First-principles data

With LDA, we obtain for a neutral In vacancy in Ti3InS6 (space group R-3) (40-atom simulation cell) a mean density of states in a window of roughly ±0.4 eV centred on EF of 0.394 states/eV per atom. With TM, we obtain for a neutral Hf vacancy (6-fold site) in Hf10PtSb5 (space group C2) (32-atom cell) a mean density of states in a window of roughly ±0.4 eV centred on EF of 0.727 states/eV per atom. Calculations on a neutral N vacancy (next to 4 Sc and 2 Ti) in Sc3TiN4 (space group Cmmm) (32-atom simulation cell) with EV93 yield a mean density of states in a window of roughly ±0.4 eV centred on EF of 0.231 states/eV per atom. With PBEsol, we obtain for neutral interstitial C in ordered Ge1.5Si3.5C (space group P3m1) (36-atom simulation cell) (remark: doubtful: the cells may differ in a second way, such as a distortion that only some of them made, so their differences needn't come from the stated change) a mean density of states in a window of roughly ±0.4 eV centred on EF of 0.159 states/eV per atom. Calculations on a neutral In vacancy (next to 3 Ca and 6 Mg) in CaMgIn (space group P31m) (27-atom cell) with r2SCAN-L yield a mean density of states in a window of roughly ±0.4 eV centred on EF of 0.564 states/eV per atom. With vdW-DF3-opt1, we obtain for an As-on-S substitution (site 1 of 2) in SnPtS2Te2 (space group P3m1) (1 in every 8 substituted) a mean density of states in a window of roughly ±0.4 eV centred on EF of 0.271 states/eV per atom. With HSE06, we obtain for a neutral Ni-on-Pt antisite defect (next to 1 Ge, 4 Ni, 4 Pt and 4 Si) in ordered PtNiGe0.5Si0.5 (space group P4mm) (24-atom simulation cell) a mean density of states in a window of roughly ±0.4 eV centred on EF of 0.127 states/eV per atom. With HSE06, we obtain for a P-on-C substitution (next to 3 Hf and 3 Ti) in HfWTi2C4 (space group R-3m) (1 in every 16 substituted) (remark: doubtful: the cells may differ in a second way, such as a distortion that only some of them made, so their differences needn't come from the stated change) a mean density of states in a window of roughly ±0.4 eV centred on EF of 0.155 states/eV per atom.